Relaxed structures from a DFT study of Ga on Si's site near the interface of Si3N4 on the polar faces of GaN

They can include metastable forms and reference structures, such as a clean host or a free molecule. Learned potentials proposed many of the starting structures, and made any amorphous part.

A periodic cell (Ga151H42N292Si99, charge +1), relaxed in HSE06:
584
Lattice="11.0371 11.4701 0 -11.9201 11.4701 0 -0.2932 -0.2245 23.9293" pbc="T T T"
H -4.234 10.279 0.019
H 7.304 10.258 0.02
N -1.74 12.686 0.439
N 9.712 12.687 0.446
N -0.393 18.08 0.549
N 0.038 6.622 0.552
N -2.293 4.408 0.705
N 4.301 11.122 0.69
N -2.716 15.852 0.683
N 0.754 3.554 0.841
N 2.174 8.851 0.826
N -0.935 9.623 0.79
N -7.174 11.081 0.777
N 1.254 11.885 0.83
N -4.924 13.427 0.814
N 6.571 13.424 0.784
N 3.443 14.129 0.78
N -8.09 14.173 0.841
N 0.36 15.006 0.817
N -5.777 16.438 0.767
N 5.689 16.447 0.818
N 1.731 20.313 0.843
N -1.376 21.09 0.79
N 3.061 5.768 0.877
N -3.17 7.35 0.938
N -6.209 8.073 0.917
N 5.276 8.068 0.903
N -10.236 11.888 0.862
N 2.634 17.232 0.884
N -3.605 18.813 0.924
N -4.057 10.394 1.005
N 7.437 10.385 1.009
Ga -2.243 10.959 1.318
Ga 9.245 10.958 1.338
Ga -3.179 13.953 1.253
Ga 8.311 13.964 1.267
Ga 0.406 1.668 1.368
Ga -0.519 4.869 1.434
Ga 4.759 6.247 1.423
Ga 1.791 7.021 1.38
Ga -1.339 7.832 1.362
Ga 0.843 10.172 1.395
Ga -5.388 11.732 1.446
Ga 6.114 11.731 1.441
Ga 2.933 12.358 1.45
Ga -0.027 13.13 1.361
Ga -6.231 14.63 1.411
Ga 5.271 14.619 1.422
Ga 2.178 15.526 1.443
Ga -0.943 16.316 1.408
Ga 1.355 18.483 1.377
Ga -1.774 19.293 1.356
Ga 0.405 21.638 1.403
Ga 2.581 4.076 1.468
Ga -3.623 5.561 1.491
Ga -7.559 9.335 1.502
Ga 3.931 9.351 1.453
Ga -8.547 12.361 1.46
Ga -4.059 17.012 1.458
Ga 4.311 17.737 1.461
Ga -4.474 8.611 1.572
Ga 7.011 8.6 1.572
N 0.353 1.734 3.342
N -0.509 4.827 3.349
N -1.368 7.839 3.319
N -2.254 10.93 3.295
N 9.225 10.931 3.309
N -0.076 13.198 3.33
N -3.116 13.965 3.265
N 8.357 13.968 3.276
N -0.938 16.287 3.326
N -1.81 19.307 3.313
N 2.569 3.996 3.408
N -3.598 5.543 3.401
N 4.819 6.312 3.387
N 1.697 7.086 3.357
N -7.566 9.358 3.418
N 3.918 9.37 3.378
N 0.82 10.117 3.362
N -5.385 11.658 3.398
N 6.097 11.657 3.387
N -8.445 12.411 3.407
N 3.042 12.407 3.392
N -6.266 14.725 3.368
N 5.221 14.715 3.371
N 2.148 15.45 3.388
N -4.036 17.01 3.375
N 4.379 17.78 3.412
N 1.258 18.547 3.355
N 0.374 21.583 3.371
N -4.471 8.606 3.472
N 7.009 8.605 3.469
Ga 0.805 3.501 4.007
Ga -2.262 4.259 3.999
Ga 3.028 5.799 3.987
Ga -0.047 6.597 4.026
Ga -3.123 7.331 4.031
Ga 2.134 8.86 4.018
Ga -0.944 9.641 3.98
Ga -4.02 10.424 4.01
Ga 7.46 10.419 4.016
Ga -10.237 11.914 3.992
Ga 1.249 11.912 3.992
Ga -1.822 12.699 3.989
Ga 9.653 12.7 4.008
Ga -4.905 13.459 3.953
Ga 6.578 13.453 3.973
Ga -8.019 14.198 4.029
Ga 3.47 14.188 4.036
Ga 0.376 14.966 3.989
Ga -2.699 15.728 3.976
Ga -5.813 16.493 4.02
Ga 5.666 16.487 4.035
Ga 2.585 17.259 3.986
Ga -0.489 18.059 4.013
Ga -3.564 18.794 4.023
Ga 1.684 20.323 4.027
Ga -1.387 21.107 3.988
Ga -6.246 8.082 4.07
Ga 5.23 8.082 4.054
Ga 4.352 11.149 4.058
Ga -7.132 11.153 4.059
N -2.263 4.264 5.946
N 3.023 5.801 5.947
N -0.946 9.643 5.936
N -1.821 12.688 5.949
N 6.568 13.445 5.939
N -4.911 13.453 5.922
N 0.376 14.973 5.942
N -2.701 15.74 5.924
N 2.582 17.264 5.946
N -1.395 21.114 5.943
N -1.389 1.218 5.968
N 0.809 3.505 5.959
N -0.064 6.578 5.968
N -3.133 7.339 5.966
N -6.25 8.092 5.998
N 5.225 8.097 5.988
N -9.349 8.871 5.97
N 2.139 8.873 5.967
N -4.022 10.411 5.958
N 7.452 10.411 5.964
N -7.135 11.157 5.999
N 4.349 11.154 5.998
N -10.235 11.923 5.962
N 1.256 11.922 5.96
N -8.019 14.209 5.976
N 3.467 14.2 5.982
N -5.803 16.5 5.958
N 5.676 16.489 5.972
N -0.508 18.048 5.955
N -3.578 18.811 5.959
Ga 0.378 1.726 6.632
Ga -2.719 2.484 6.607
Ga 2.578 4.02 6.602
Ga -0.497 4.783 6.599
Ga -3.593 5.547 6.573
Ga 4.785 6.299 6.598
Ga 1.716 7.083 6.595
Ga -1.373 7.874 6.606
Ga -4.472 8.623 6.579
Ga 7.002 8.623 6.585
Ga -7.586 9.369 6.612
Ga 3.899 9.37 6.628
Ga -10.672 10.147 6.623
Ga 0.813 10.146 6.62
Ga -2.26 10.908 6.608
Ga 9.211 10.905 6.627
Ga -5.36 11.677 6.596
Ga 6.119 11.67 6.621
Ga -8.475 12.433 6.622
Ga 3.013 12.424 6.636
Ga -0.056 13.196 6.618
Ga -3.155 13.957 6.576
Ga -6.246 14.71 6.586
Ga 5.237 14.701 6.609
Ga 2.14 15.483 6.6
Ga -0.936 16.252 6.579
Ga -4.034 17.018 6.561
Ga 4.344 17.763 6.6
Ga 1.271 18.55 6.587
Ga -1.817 19.342 6.603
N -0.491 4.788 8.548
N -3.6 5.563 8.506
N -6.687 6.286 8.544
N 4.786 6.292 8.543
N 1.716 7.089 8.535
N -4.48 8.63 8.519
N 6.992 8.633 8.528
N -7.591 9.359 8.548
N -3.162 13.963 8.526
N -6.256 14.705 8.534
N -0.925 16.258 8.526
N -4.041 17.035 8.494
N 1.275 18.559 8.524
N -1.814 19.374 8.549
N 0.382 1.727 8.602
N -2.732 2.491 8.56
N 2.574 4.019 8.558
N -1.371 7.903 8.552
N 3.894 9.363 8.569
N -10.669 10.149 8.591
N 0.815 10.148 8.589
N -2.264 10.908 8.565
N 9.201 10.907 8.588
N -5.374 11.666 8.554
N 6.103 11.659 8.582
N -8.479 12.437 8.574
N 3.013 12.425 8.594
N -0.049 13.193 8.588
N 5.229 14.694 8.56
N 2.14 15.481 8.555
Ga -2.278 4.298 9.136
Ga -0.055 6.6 9.139
Ga -3.146 7.354 9.121
Ga -6.245 8.087 9.128
Ga -2.713 15.768 9.109
Ga -5.796 16.486 9.146
Ga -0.496 18.069 9.126
Ga -3.59 18.827 9.12
Ga -1.397 1.225 9.21
Ga 0.831 3.513 9.244
Ga -5.351 5.009 9.159
Ga 3.013 5.8 9.199
Ga 5.235 8.08 9.155
Ga -9.35 8.86 9.216
Ga 2.131 8.859 9.223
Ga -4.037 10.402 9.182
Ga 7.432 10.396 9.228
Ga -7.162 11.144 9.171
Ga 4.33 11.139 9.225
Ga -1.833 12.697 9.184
Ga 6.545 13.432 9.233
Ga -4.929 13.451 9.18
Ga -8.025 14.221 9.213
Ga 3.457 14.213 9.226
Ga 0.39 14.982 9.226
Ga 2.569 17.271 9.182
Ga -0.934 9.679 9.28
Ga -10.217 11.912 9.283
Ga 1.267 11.909 9.285
Ga -1.38 21.15 9.289
N -3.139 7.38 11.035
N -2.717 15.804 11.027
N -0.498 18.105 11.04
N -3.582 18.851 11.031
N -1.422 1.246 11.15
N -2.289 4.341 11.059
N -5.341 4.976 11.108
N 3.002 5.804 11.143
N -0.066 6.635 11.058
N 5.245 8.045 11.089
N -6.233 8.062 11.061
N -4.052 10.404 11.15
N -7.203 11.099 11.106
N -1.855 12.713 11.123
N -4.93 13.436 11.147
N -5.784 16.451 11.091
N 2.562 17.281 11.121
N 0.824 3.531 11.238
N -9.34 8.84 11.173
N 2.133 8.834 11.177
N 7.411 10.395 11.208
N 4.294 11.09 11.176
N 6.538 13.404 11.216
N -8.028 14.23 11.168
N 3.45 14.221 11.183
N 0.383 15 11.217
N -0.931 9.745 11.312
N -10.208 11.9 11.261
N 1.277 11.897 11.268
N -1.377 21.219 11.32
Ga -0.962 16.341 11.632
Ga -2.712 2.566 11.713
Ga -0.524 4.868 11.651
Ga -3.616 5.627 11.715
Ga 4.799 6.245 11.706
Ga -6.682 6.267 11.664
Ga -1.391 7.899 11.727
Ga -4.481 8.597 11.691
Ga 6.997 8.576 11.743
Ga -7.554 9.291 11.733
Ga -5.448 11.634 11.709
Ga -3.147 14.035 11.679
Ga -4.048 17.083 11.681
Ga -1.829 19.363 11.72
Ga 1.67 7.051 11.812
Ga 3.916 9.266 11.76
Ga -0.092 13.188 11.836
Ga -6.257 14.692 11.767
Ga 5.218 14.682 11.799
Ga 1.231 18.526 11.803
Ga 0.35 1.715 11.85
Ga 2.601 4.055 11.921
Ga -2.355 11.006 11.853
Ga 9.114 11.008 11.885
Ga 6.029 11.603 11.862
Ga -8.435 12.437 11.855
Ga 3.043 12.432 11.885
Ga 2.154 15.532 11.886
Ga -10.562 10.109 12.004
Ga 0.918 10.105 12.005
H 0.219 1.526 13.394
H -8.179 12.591 13.443
H -0.23 13.007 13.382
N -5.825 11.489 13.544
H 3.317 12.573 13.485
N -2.967 14.414 13.529
N -2.546 2.986 13.554
N -0.692 5.21 13.583
N -3.407 5.8 13.632
N -6.464 6.145 13.551
N 5.009 6.089 13.596
N -1.487 7.829 13.627
N -4.495 8.312 13.587
N 6.979 8.265 13.635
N -1.117 16.661 13.565
N -3.84 17.212 13.574
N -1.918 19.262 13.602
N 1.387 7.134 13.733
N -7.431 8.707 13.73
N 4.018 8.676 13.728
N 5.654 11.422 13.741
N 0.962 18.608 13.725
N 2.939 4.274 13.802
N 2.484 15.795 13.757
N -2.906 11.48 13.928
N -6.356 14.604 13.868
N 5.104 14.622 13.896
H -0.032 4.543 14.01
N -9.936 9.828 13.964
N 1.541 9.821 13.97
N 8.547 11.54 13.976
Si -2.763 16.036 14.046
H -0.457 15.993 13.982
Si -2.334 4.602 14.077
Si -3.084 7.438 14.14
H -7.23 9.645 14.106
H 4.248 9.601 14.121
H -5.388 14.863 14.089
H 6.074 14.865 14.118
Si -3.51 18.832 14.139
Si -5.989 7.644 14.17
Si 5.459 7.609 14.202
Si -0.227 6.84 14.255
Si 4.087 16.175 14.289
Si -0.656 18.296 14.252
H 0.011 14.14 14.45
Si -7.378 16.118 14.359
H 0.433 2.662 14.465
Si 2.359 8.34 14.481
H -2.171 10.983 14.476
H 9.298 11.054 14.511
Si 1.929 19.826 14.463
Si -4.528 11.194 14.61
Si -6.325 12.819 14.572
Si 5.131 12.792 14.71
Si -3.093 13.197 14.698
Si 8.378 13.243 14.728
Si 6.994 11.255 14.829
N 0.113 14.879 15.148
N 0.538 3.409 15.154
Si 1.721 15.432 15.229
Si 2.162 3.908 15.268
Si -10.612 10.598 15.263
Si 0.882 10.613 15.26
N -4.671 12.858 15.275
N 6.796 12.95 15.361
N -10.425 12.273 15.534
N 1.052 12.296 15.513
N -2.278 4.347 15.742
N -0.829 10.669 15.669
N -2.708 15.812 15.719
N -1.276 22.121 15.679
N 2.927 14.265 15.794
N -3.364 19.078 15.816
N -1.392 1.854 15.916
N -5.789 7.683 15.886
N 5.539 7.71 15.876
N -3.01 7.879 15.851
N -4.89 10.199 15.927
N -7.269 11.956 15.897
N -1.837 13.328 15.902
N -8.576 14.214 15.861
N -0.392 6.785 16.009
N 4.215 16.433 15.999
N -0.778 18.231 16.012
N 4.13 11.988 16.119
N -7.232 16.294 16.097
Si -0.879 3.467 16.169
N 2.739 8.036 16.188
N -8.679 8.059 16.155
Si -1.311 14.948 16.159
Si -0.135 0.8 16.293
N 7.04 10.383 16.282
Si -0.568 12.296 16.264
Si -8.917 12.65 16.284
Si 2.519 12.732 16.284
H -2.904 16.614 16.3
H -2.437 5.128 16.361
N 1.933 5.247 16.404
Si -4.441 8.612 16.427
N 1.498 16.737 16.39
Ga 7.106 8.5 16.471
Si 4.104 14.95 16.839
Si -1.665 7.601 16.877
Si -7.103 7.992 16.872
Si 4.318 7.951 16.936
N -10.236 10.016 16.905
N 1.249 10.05 16.908
Si -6.211 10.895 16.906
Si -2.092 18.971 16.882
H 6.14 13.715 16.956
Si -7.405 14.805 16.992
H -5.52 13.533 17.08
Si 2.992 16.97 17.147
Si 3.43 5.389 17.199
Si 0.477 5.736 17.152
Si 0.052 17.207 17.154
Si -0.4 10.222 17.284
Si -0.86 21.649 17.294
N -7.254 9.619 17.507
N 6.531 11.015 17.521
N -0.434 4.197 17.623
Si 2.379 9.073 17.601
Si -8.989 9.176 17.591
Si 4.78 11.071 17.561
N 5.408 14.136 17.554
N -0.836 15.656 17.617
N 4.079 9.521 17.703
N -6.251 13.822 17.735
H -4.664 6.088 17.824
N -1.178 8.925 17.933
N -9.345 12.816 17.934
N 2.033 12.973 17.903
H -5.116 17.425 17.883
N -1.658 20.35 17.926
N -0.22 0.297 18.018
N -0.585 11.806 17.994
N -2.064 6.456 18.072
N 4.031 6.68 18.134
N -7.427 6.774 18.085
N -4.389 8.784 18.148
N 3.122 15.565 18.134
N -2.491 17.838 18.108
N 3.48 4.003 18.219
N -5.071 11.598 18.172
H 1.346 12.316 18.25
N 7.192 8.497 18.345
H -9.891 12.074 18.343
N 0.6 6.725 18.585
N 0.162 18.202 18.592
H -3.164 13.599 18.695
Si -3.532 6.047 18.764
Si 7.33 10.141 18.824
Si -3.973 17.424 18.805
Si -4.095 10.378 18.871
Si 2.243 14.337 18.865
Si -9.26 14.186 18.951
Si -1.856 15.348 19.05
Si -1.444 3.883 19.051
Si 5.16 13.48 19.097
N -2.258 13.667 19.146
N -1.898 2.209 19.16
N 4.646 11.829 19.19
Si -6.021 12.733 19.153
N -9.38 8.85 19.33
N 2.042 8.777 19.339
N -3.555 15.849 19.343
N -3.121 4.509 19.383
Si -0.914 6.504 19.37
Si 9.843 12.122 19.424
Si -1.534 12.157 19.422
Si -1.342 17.945 19.384
N 8.884 10.614 19.525
N -2.476 10.677 19.497
H 8.173 13.696 19.469
Si -1.352 9.302 19.633
Si -1.848 20.723 19.626
Si -4.972 8.162 19.714
Si 4.241 6.098 19.812
Si 6.527 7.974 19.81
Si 3.797 17.868 19.806
N -6.96 11.396 19.942
N 3.555 13.886 19.942
Si 1.138 18.753 19.932
N 1.272 2.995 19.971
Si 1.584 7.204 19.957
N 0.985 14.546 20.007
N -0.561 4.972 20.076
N -8.121 13.74 20.133
N -0.963 16.414 20.088
N -3.977 6.88 20.243
N -6.494 16.279 20.174
N 4.947 16.561 20.226
N 2.53 5.786 20.287
N -1.559 7.78 20.321
N -6.587 7.997 20.255
N 6.425 9.744 20.302
N -4.818 9.783 20.313
N 2.126 17.37 20.268
N -4.408 18.179 20.343
N -2.023 19.2 20.319
N 4.918 7.67 20.417
N 1.825 11.805 20.385
N -5.506 13.89 20.388
N 5.958 14.229 20.389
Si -4.798 15.471 20.442
Si -4.388 4.336 20.504
Si 1.731 10.07 20.468
N -9.813 11.772 20.506
Si 3.496 12.188 20.513
Si 1.093 4.612 20.62
N 0.008 9.918 20.578
Si -9.786 10.052 20.575
Si 0.712 16.16 20.63
N -0.5 21.336 20.569
Si -6.696 9.772 20.791
Si -8.176 12.173 20.801
Si -7.006 14.757 20.787
Si 4.428 15.052 20.821
Si 0.774 13.064 21.01
Si 1.09 1.572 21.057
Si 4.814 9.244 21.082
H -0.35 10.725 21.103
N -0.846 12.41 21.115
H -0.865 22.139 21.095
N -0.535 0.892 21.156
Si -2.769 7.392 21.475
H 0.182 8.213 21.517
N 3.269 9.954 21.484
Si -3.204 18.777 21.473
H -0.32 19.666 21.508
N 0.717 7.349 21.575
N 0.25 18.822 21.558
N -8.343 9.895 21.66
Si -4.205 10.111 21.912
Si 7.267 10.081 21.86
N -3.507 11.758 22.126
N -4.144 4.446 22.239
N 8.175 8.719 22.229
N 7.881 11.737 22.161
N 3.818 12.435 22.225
N -4.536 15.713 22.184
N 0.749 4.805 22.328
N -3.267 8.759 22.318
N 0.376 16.284 22.335
N -1.926 6.039 22.371
N -5.942 10.168 22.389
H -4.311 12.337 22.387
N -7.391 15.065 22.433
N 4.034 15.174 22.447
N -2.348 17.463 22.381
Si -1.694 1.241 22.52
N 1.646 2.279 22.539
N -1.394 3.024 22.533
N 5.555 9.984 22.502
N -7.87 12.393 22.474
Si -2.068 12.717 22.509
N 1.309 13.726 22.51
N -1.751 14.481 22.52
H 5.523 6.069 22.551
H 7.109 12.241 22.612
H -6.072 6.167 22.651
Si -0.163 6.223 22.662
Si -0.586 17.681 22.664
Si -2.928 15.831 22.842
Si -2.513 4.42 22.871
Si 4.137 10.886 22.882
Si -6.113 16.147 22.949
Si -7.43 10.822 22.958
Si 3.045 13.831 22.99
Si -0.012 14.79 23.029
Si 5.321 16.257 23.023
Si 0.356 3.331 23.052
Si -8.511 13.856 23.051
H 1.894 8.601 23.737
H -1.303 9.38 23.701
H -1.72 20.865 23.7
H -6.469 7.889 23.829
H 5.054 7.876 23.818
H -3.957 18.727 23.845
H 1.492 20.093 23.753
H -3.514 7.266 23.857
